First-principles data

## Na7AgB4O10 (P1)
PBE+D3 results
remark: doubtful: it includes the strain energy of another functional's geometry
enthalpy of formation: -2.01 eV atom⁻¹

## InGa2AlO6 (Cm)
SevenNet-0 (machine-learned potential) results
enthalpy of formation: -2.08 eV atom⁻¹

## Ba2ScNbO6 (P4/mmm)
MACE-MPA-0+D3(BJ) (machine-learned potential) results
enthalpy of formation: -3.25 eV atom⁻¹

## HfMoN2 (P-3m1)
r2SCAN meta-GGA results
remark: doubtful: it includes the strain energy of another functional's geometry
enthalpy of formation: -1.01 eV atom⁻¹

## Pd3Ir2NiSi3 (Pm)
DFT-LDA results
remark: doubtful: it includes the strain energy of another functional's geometry
enthalpy of formation: -0.61 eV atom⁻¹

## Ag2AlGaTe4 (I-4)
MS2 results
enthalpy of formation: -0.30 eV atom⁻¹

## BaSnO2 (P4mm)
DFT-LDA results
remark: doubtful: it includes the strain energy of another functional's geometry
enthalpy of formation: -2.14 eV atom⁻¹

## Al3B5N8 (Pmm2)
DFT-LDA results
remark: doubtful: it includes the strain energy of another functional's geometry
enthalpy of formation: -1.16 eV atom⁻¹

## GaAl4P5 (R3m)
PET-OMat-S (machine-learned potential) results
enthalpy of formation: -0.59 eV atom⁻¹

## HfTi3Se8 (Cm)
SevenNet-l3i5 (machine-learned potential) results
enthalpy of formation: -1.01 eV atom⁻¹

## Ag3NiB2O6 (P21/c)
PBE+U results
enthalpy of formation: -1.48 eV atom⁻¹

## MnP-type IrSi (Pnma)
DFT (PBEsol) results
enthalpy of formation: -0.73 eV atom⁻¹
measured: formation enthalpy = -128 kJ/mol (298 K)

## Pt4AgCuIn2 (P4/mmm)
MACE-MPA-0 (machine-learned potential) results
enthalpy of formation: -0.34 eV atom⁻¹

## HfTiN2 (P4/mmm)
RPBE results
enthalpy of formation: -1.72 eV atom⁻¹

## PbSn4Se5 (I4/mmm)
DFT (PBE) results
enthalpy of formation: -0.46 eV atom⁻¹

## SnSi7C8 (R3m)
DFT (PBE) results
enthalpy of formation: -0.06 eV atom⁻¹